DFT results

Q: What does PBEsol give for HfZr2TiO8 [I-4, no. 82]?
A: The cell volume per atom is 11 A^3/atom.

Task: estimate the SevenNet-l3i5 (machine-learned potential) result for TiVO4 [Cmmm] (-3% uniaxial strain along [001]).
Answer: cell volume per atom 10 A^3/atom

Task: estimate the LDA result for Ga4Te2SeS [P3m1, no. 156].
Answer: cell volume per atom 26 A^3/atom

Task: estimate the r2SCAN+D3(BJ) result for Mo3WS8 [Imm2, no. 44] ((010) plane strained biaxially by +2%).
Answer: cell volume per atom 18 A^3/atom

Q: What does PBE+D3(BJ) give for WVS2Se2 [P-6m2, no. 187] (-1% uniaxial deformation along [1-100])?
A: The cell volume per atom is 18 A^3/atom.

Task: estimate the SevenNet-0 (machine-learned potential) result for SnGe2Se3 [Cm] (-0.8% biaxial strain in the (001) plane).
Answer: cell volume per atom 26 A^3/atom

Task: estimate the PET-OMAD-S (machine-learned potential) result for YGaAlN3 [Cm, no. 8].
Answer: cell volume per atom 13 A^3/atom

Q: What does SevenNet-l3i5 (machine-learned potential) give for Ru2Pt [P6_3/mmc, no. 194]?
A: The cell volume per atom is 14 A^3/atom.

Q: What does PBE give for pyrochlore Pb2Ta2O7 [Fd-3m] (at 6 GPa)?
A: The cell volume per atom is 14 A^3/atom.

Q: What does PBE give for CoCrO3 [R32, no. 155]?
A: The cell volume per atom is 9 A^3/atom.

Task: estimate the MACE-MPA-0 (machine-learned potential) result for CdGeAs4N2 [P-6m2] (remark: doubtful: it relaxed to a cell whose proportions differ from the given one's by over 8%).
Answer: cell volume per atom 20 A^3/atom

Task: estimate the LDA result for In2Ga2N3As [Pmm2, no. 25].
Answer: cell volume per atom 16 A^3/atom